First-principles data

- FeP4 [C2221]: BLYP calculated smallest direct gap 0.926 eV; vs measured: FeP4 (monoclinic, P21/c): band gap 0.32 eV (300 K, thermal gap, twice the resistivity activation energy, resistivity vs temperature)
- YSeS [Cm]: MACE-MPA-0 (machine-learned potential) mean atomic volume 25.3 Å³/atom
- NpAsS [P4/nmm], ε_biax = +0.5% in the (001) plane: HISS calculated band gap 0.00 eV
- SrTaNiAs2 [I-4m2]: MACE-MPA-0 (machine-learned potential) stiffness matrix element C44 13.90 GPa, ν (Hill average) 0.350, vL (polycrystal) 3.724 km s⁻¹, polycrystalline shear wave velocity 1.788 km s⁻¹, Debye temperature (elastic) 215.8 K